DFT results

At the HSEsol level, ordered Si$_{1.5}$Ge$_{0.5}$C in Cmc2$_{1}$ (uniaxial ε_[100] = +1%, ε$_{⊥}$ = 0) shows a calculated band gap of 1.7 eV.
At the EAM (force field) level, Ta2Ag9Ni in P4/mmm shows an elastic constant C11 of 108.0 GPa, an elastic constant C12 of 139.0 GPa, an elastic constant C13 of 112.5 GPa, an elastic constant C33 of 132.9 GPa and an elastic constant C44 of 57.09 GPa.
According to GAM, Sn3GeTe4 in Cmmm has a volume of 35 Å³/atom.
According to DFT-HSE06, Nb$_{5}$Ir in Cmmm (at 4 gigapascals) has a calculated band gap of 0.0 eV.
At the PET-OMAD-S (machine-learned potential) level, YGe in P6$_{3}$/mmc (initially wurtzite) shows a formation energy of -0.3 eV/atom.
According to DFT-HSE06, MgGa$_{2}$GeN$_{4}$ in I$\bar{4}$2m has a volume of 11 Å³/atom.
According to MACE-MPA-0 (machine-learned potential), Ag$_{5}$Ni$_{3}$ in P2/m has a shear modulus (Hill average) of 35.27 GPa, a Young's modulus (Hill average) of 95.23 GPa, a Poisson's ratio (Hill average) of 0.350, a longitudinal speed of sound in a polycrystal of 3.978 km/s, a transverse speed of sound in a polycrystal of 1.911 km/s and an elastic Debye temperature of 257.2 K.
At the r2SCAN-L level, TiSnS$_{2}$Se$_{2}$ in Cm (remark: doubtful: it includes the strain energy of another functional's geometry) shows a formation energy of -0.8 eV/atom.
At the DFT-r2SCAN level, Ti$_{4}$GaSn in P$\bar{6}$m2 shows a reflectance at 589 nm of 53.48 %, a refractive index at 589 nm of 3.568, an extinction coefficient at 589 nm of 3.132, a refractive index at 193 nm of 2.085 and an extinction coefficient at 193 nm of 2.346.
According to PET-OMat-S (machine-learned potential), Mo$_{3}$Co$_{4}$Ni$_{5}$ in P4/mmm (uniaxial strain ε = -2.25% along [110]) has a volume of 12 Å³/atom.
At the DFT (LDA) level, Cs2NaVI6 in P-3m1 (+3% shear strain between [1-100] and [0001]) (remark: doubtful: the average over energy may be far from the value at the Fermi level itself, and can even change the other way) shows a density of states within about 0.2 eV of the Fermi level of 0.734 states/eV per atom.
At the DFT-r2SCAN level, NbPd$_{9}$Au$_{2}$ in I4/mmm shows a calculated band gap of 0.0 eV.
According to vdW-DF2, Mo$_{2}$VSe$_{2}$Te$_{4}$ in P3m1 ((0001) plane strained biaxially by +2%) has a volume of 29 Å³/atom.
At the DFT-PBEsol level, MgZn$_{5}$Te$_{6}$ in P3m1 shows an elastic Debye temperature of 214.9 K.
According to r2SCAN+rVV10, AlB3N3P in P-6m2 has a calculated band gap of 0.5 eV.
At the DFT-r2SCAN level, La$_{3}$Al$_{15}$Si$_{5}$O$_{37}$ in Cc (remark: doubtful: the cell isn't fully relaxed) shows a formation energy of -3.2 eV/atom.